According to r2SCAN on HSE06 geometries, the Ge(Si)–Si(i) pair in c-Si (charge -1, spin 1/2, about Cs symmetry, nucleus: Si with 4 Si at 2.33 to 2.35 Å, 3.99 Å from the atom with the most spin, mean of 2 alike) (remark: probably depends on the cell's size; sensitive to the k-mesh; the isotropic part lacks core polarization) has a ²⁹Si isotropic hf coupling (Axx + Ayy + Azz)/3 of -35.7 MHz and an anisotropic ²⁹Si hyperfine constant b (A∥ = a + 2b) of -0.37 MHz.